crystal; space group; system; theory; 7th shortest V···Si contact distance among Si atoms adjacent to V or to its initial position [angstrom]; k_stretch(V–Si) for the 7th closest Si to V among those adjacent to it or to its initial site [eV/Å²]
3C-SiC; F-43m; V on C's site, charge +3, V relaxed off the site, like an interstitial beside a vacancy; DFT-PBEsol; 3.50; -1.8